According to rev-vdW-DF2//r2SCAN+rVV10, the reaction N-H* + SiHCl3 → N-SiCl3* + H2 on a-Si3N4 surface bearing 4.3 NH2 groups and 4.3 NH groups per nm² (slab cell with a surface area of 1.16 nm²) (remark: not checked against measurements; its edge-sharing tetrahedra may be unusually reactive; one patch of a glass that a learned potential made; other bonds change too; the slab has a lower form) has a final-state energy with products adsorbed, relative to reactants at infinite separation of -1.04 eV, a ΔE_rxn (separated reactants → separated products) of -0.95 eV and a desorption energy E_des of the gas-phase product of 0.09 eV.
According to r2SCAN+rVV10//rev-vdW-DF2, the decomposition of surface-bound CCOH to surface-bound CCO and hydrogen adatom on Ru(0001) (remark: not checked against measurements) has a reaction energy with each species adsorbed separately of -0.63 eV.
According to r2SCAN on r2SCAN+rVV10 geometries, the fluorinated monoclinic HfO2(001) surface with 7.6 bridging F atoms per nm² (remark: one of several forms of this termination; the surface is metastable, as it has a lower form) has an out-of-plane ε∞ in the middle of a thin slab of 4.3.
According to DFT (PBEsol), the band of the bend of SiH bonded to Ge and two Si (2 modes per cell) at the reacting site after the step Si2H6(g) → Si2H5* + H* (at two bonded surface atoms (bare Ge and bare Ge)) on otherwise H-terminated Si(110) (A_cell = 1.3 nm²) (remark: the product may have lower forms) has a harmonic vibrational frequency (intensity-weighted average) of 590 cm-1.
At the HSE06-D3(BJ)//r2SCAN+rVV10 level, the reaction MoF6 → MoF5* + F* at a full inhibitor layer of acetylacetone (enol) (bound by Hacac → C5H7O2* + H*; 0.7 per nm²) on amorphous SiO2 surface bearing 4.1 OH groups per nm² (slab cell with a surface area of 1.45 nm²) (remark: not checked against measurements; a product has no bond to the surface, and might desorb; one patch of a glass that a learned potential made; the slab has a lower form) shows a final-state energy with products adsorbed, relative to reactants at infinite separation of -1.33 eV.
According to rev-vdW-DF2, CHCHCHC/CoSi(100) with mixed Co/Si termination has a shortest adsorbate-to-substrate C–Si bond distance of 1.82 Å, a shortest adsorbate-to-substrate C–Co bond distance of 2.03 Å, a maximum C–C bond distance in the adsorbate of 1.49 Å and a longest C–H bond in the adsorbed species of 1.10 Å.
At the DFT (r2SCAN) level, the N-for-O substitution in amorphous In-Ga oxide with 1 In to every 1 Ga (net defect charge 0, nitrogen forming bonds of 1.92 and 1.92 Å to gallium and 2.18 Å to indium) (remark: a learned potential made the glass) shows a net charge on that N (Bader partitioning) of -1.17 e.
According to DFT (r2SCAN), slip by 1/6[11-2] on the (111) plane in cubic silicon carbide (SiC) in No. 216 (glide set, ε⊥ = −3% (tension positive), work against the corresponding fixed normal stress included) (remark: not checked against measurements) has a γus (normal relaxation only) of 3299 mJ/m², a fraction of the full slip at which the generalized stacking fault energy peaks, relaxed only along the normal of 0.5, an ideal shear strength (atoms relaxed only normal to the slip plane) of 58.80 GPa and a generalised stacking fault energy at complete slip, with relaxation restricted to the normal direction of 44.5 mJ/m².
According to harmonic transition-state theory on optB88-vdW//rev-vdW-DF2, the reaction cyclo[CH2CH2CH2CH2CHCH]* → cyclo[CH2CH2CH2CHCHCH]* + H* on Si-terminated tetragonal WSi2(112) (remark: the same calculation in rev-vdW-DF2 missed its lab check on barriers) has a log10(kf/s⁻¹) at 200 °C of 8.1, a log10(kf/s⁻¹) at 300 °C of 9.1, a log10(kf/s⁻¹) at 400 °C of 9.7, a 300 °C reverse rate constant per site at unit coverages, log10(k/s⁻¹) of 5.4 and a log10 γ at 300 °C, γ = reaction probability per gas-surface collision of 0.0.
At the r2SCAN+rVV10 with PBEsol's Born charges and ε∞ level, rutile-type TiO2 with 2 substitutional Al on the Ti sublattice and 1 vacancy on the O sublattice per 16-formula-unit cell (most stable configuration found, (001)-oriented film, +1% in-plane biaxial strain, Cm symmetry, axes of the ideal rutile cell, a ≤ b, monodomain, fixed strain, 0 K) (remark: this method missed its lab check; the rutile cell can't hold a distortion that may lower it; a very soft mode makes the permittivity uncertain normal to the film; functionals disagree over twofold along one direction; functionals disagree on whether it's polar; the cell is polar, so this may be a frozen ferroelectric's response; undoped rutile TiO2 comes out much too soft) shows a lowest principal static dielectric constant of 71.1, a principal static dielectric constant ε2 (ε1 ≤ ε2 ≤ ε3) of 203 and a largest principal component of the total (electronic + ionic) static dielectric tensor of 790.
According to ωB97M-V//ωB97X-D3(BJ), the gas-phase dissociative ionization e⁻ + CoCl → Co⁺ + Cl + 2 e⁻ (remark: not checked against measurements; the double hybrid and the other functionals disagree) has an Eth (thermochemical, 0 K) of 11.41 eV.
At the ωB97X-D3(BJ) level, gaseous HfF4(CO)⁻ (doublet, anion of: carbonyltetrafluorohafnium) shows a Hirshfeld charge on Hf of 0.67 e, a lowest Hirshfeld (stockholder) charge at any one fluorine centre of -0.34 e, a highest q_Hirshfeld among the F atoms of -0.33 e, a Hirshfeld charge of the carbonyl ligand of -0.33 e, an integrated spin density on the Hf atom (Hirshfeld partitioning) of 0.25 and a Hirshfeld spin population on each F atom of 0.01.
At the r2SCAN+rVV10 level, an R-type WS2 homobilayer with AbA AbA stacking (under +1% biaxial strain, stacking listed bottom to top, anions in uppercase) (remark: not checked against measurements) shows a total energy referenced to the AbA BcB-stacked structure of 67.83 meV per unit cell and a vdW gap d_vdW (atomic plane to atomic plane) of 3.726 Å.
At the B2GP-PLYP-D3(BJ)//ωB97X-D3(BJ) level, the gas-phase dissociative ionization e⁻ + PtCp(OH) → Pt(OH) + Cp⁺ + 2 e⁻ (remark: not checked against measurements) shows an Eth (thermochemical, 0 K) of 11.92 eV.
At the transition-state theory on r2SCAN+rVV10 level, the reaction BuSH → C4H9S* + H* (by C-H scission; BuSH = butanethiol) on bare TiSi2(001) in the C54 phase (surface cell area 1.57 nm², p = 10 Pa) (remark: this method missed its lab check on sticking probabilities; assumes that the H is carried off; other bonds change too; the slab has a lower form; with estimated vibrations) shows a log10(net TOF / s⁻¹) at 150 °C, without competing reactions of 1.7, a log10(net TOF / s⁻¹) at 250 °C, without competing reactions of 3.1, a log10(net TOF / s⁻¹) at 350 °C, without competing reactions of 2.6 and a log10(net TOF / s⁻¹) at 450 °C, without competing reactions of 2.1.
According to DFT (r2SCAN), an O atom (bonded to 2 Ga and 1 Zn; 2.99 Å from the defect) at an O vacancy holding one H (charge +1; as H on metal; the missing O was bonded to 1 Ga and 3 Zn; nearest metals Ga at 1.7 Å, Zn at 2.0 Å, Zn at 2.3 Å, Zn at 2.6 Å and Ga at 3.8 Å) in low-density a-InGaZnO4 model with ρ = 4.75 g·cm⁻³ (remark: not checked against measurements; a learned potential made the glass; without the cell's charged background, about 0.2 eV higher per unit of positive charge; with the core hole its sign may differ) has an initial-state O 1s core-level shift (CLS) from the mean O binding energy in the defect-free film of -0.26 eV and an initial-state O 1s core-level binding energy shift relative to the same atom in the defect-free structure of 0.33 eV.